{"compound": "BiPd2Te3", "space_group": "P21, monoclinic", "method": "DFT-r2SCAN", "compression modulus [GPa]": 74}
{"compound": "CuMn2O5", "space_group": "C2/c, monoclinic", "method": "r²SCAN+U", "compression modulus [GPa]": 193}
{"compound": "MgMoO4", "space_group": "P-1, triclinic", "method": "DFT-r2SCAN", "compression modulus [GPa]": 130}
{"compound": "Magnéli phase V8O15", "method": "r²SCAN+U", "compression modulus [GPa]": 207}
{"compound": "Ta2Nb6W", "space_group": "P-1", "method": "DFT-r2SCAN", "compression modulus [GPa]": 193}
{"compound": "Hf4SiC2", "space_group": "Cmcm, orthorhombic", "method": "DFT-r2SCAN", "compression modulus [GPa]": 185}
{"compound": "HgIn4Te3", "space_group": "P-43m, cubic", "method": "r²SCAN+rVV10", "compression modulus [GPa]": 33}
{"compound": "Mg3V2O8", "space_group": "Cmce, orthorhombic", "method": "r²SCAN+rVV10", "compression modulus [GPa]": 123}
{"compound": "WSeS", "space_group": "P-3m1", "method": "r²SCAN+rVV10", "compression modulus [GPa]": 56}
{"compound": "ZrTa3N6", "space_group": "Ia-3, cubic", "method": "DFT-r2SCAN", "compression modulus [GPa]": 278}
{"compound": "Nb2As4O15", "space_group": "P21", "method": "DFT-r2SCAN", "compression modulus [GPa]": 33}
{"compound": "Y3Ni6Ge5", "space_group": "Immm, orthorhombic", "method": "DFT-r2SCAN", "compression modulus [GPa]": 128}
{"compound": "LiTbCu2P2", "space_group": "P-3m1, trigonal", "method": "DFT-r2SCAN", "compression modulus [GPa]": 94}
{"compound": "C5H4O2N4", "space_group": "P-1, triclinic", "method": "r²SCAN+rVV10", "compression modulus [GPa]": 14}
{"compound": "ScTiAs", "space_group": "P4/nmm", "method": "DFT-r2SCAN", "compression modulus [GPa]": 114}
{"compound": "Gd12Ta3PO28", "space_group": "C2/m, monoclinic", "method": "DFT-r2SCAN", "compression modulus [GPa]": 141}
{"compound": "V3Rh2", "space_group": "I4/mmm, tetragonal", "method": "DFT-r2SCAN", "compression modulus [GPa]": 211}
{"compound": "Ca2Pt7HgP3", "space_group": "I-4m2, tetragonal", "method": "DFT-r2SCAN", "compression modulus [GPa]": 161}
{"compound": "PtTiO4", "space_group": "I41md", "method": "DFT-r2SCAN", "compression modulus [GPa]": 247}
{"compound": "Dy5Cd", "space_group": "Cmmm, orthorhombic", "method": "DFT-r2SCAN", "compression modulus [GPa]": 45}
{"compound": "CdZn3Ge4N8", "space_group": "P1, triclinic", "method": "r²SCAN+rVV10", "compression modulus [GPa]": 182}
{"compound": "Ta3MoCo2", "space_group": "Fmm2, orthorhombic", "method": "DFT-r2SCAN", "compression modulus [GPa]": 247}
{"compound": "ordered ScIn0.75Ga0.25", "space_group": "P4/mmm, tetragonal", "method": "DFT-r2SCAN", "compression modulus [GPa]": 74}
{"compound": "In7IrSe20", "space_group": "P1, triclinic", "method": "r²SCAN+rVV10", "compression modulus [GPa]": 18}